InGa12AlN14 in R3
functional: strained cells' levels (r²SCAN, without spin-orbit coupling)
deformation potential E_def of the valence band: 2.1 eV

Au3Sn5P6 in I-43m, temperature: 600, bands: hse06, carriers: holes, doping: 19
functional: strained cells' levels (r²SCAN, without spin-orbit coupling)
deformation potential E_def of the valence band: 3.3 eV

Y3GaTe6 in Cmc21, temperature: 900, bands: hse06, carriers: holes, doping: 19
functional: strained cells' levels (r²SCAN, without spin-orbit coupling)
deformation potential E_def of the valence band: 2.6 eV

NaMg3NbAs4 in P-43m, temperature: 600, bands: hse06, carriers: holes, doping: 19
functional: strained cells' levels (r²SCAN, without spin-orbit coupling)
deformation potential E_def of the valence band: 1.7 eV

CuSbTe2 (copper antimony ditelluride) in Pnma, temperature: 300, bands: hse06, carriers: holes, doping: 19
functional: strained cells' levels (r²SCAN, without spin-orbit coupling)
deformation potential E_def of the valence band: 1.3 eV

half-Heusler TaFeSb, temperature: 900, bands: hse06, carriers: holes, doping: 19
functional: strained cells' levels (r²SCAN, without spin-orbit coupling)
deformation potential E_def of the valence band: 1.5 eV

Li2HfTiRh2GeSi in R3m, temperature: 900, bands: hse06, carriers: holes, doping: 19
functional: strained cells' levels (r²SCAN, without spin-orbit coupling)
deformation potential E_def of the valence band: 1.7 eV

GaSe3 in P-1, temperature: 900, bands: hse06, carriers: holes, doping: 19
functional: strained cells' levels (r²SCAN, without spin-orbit coupling)
deformation potential E_def of the valence band: 1.1 eV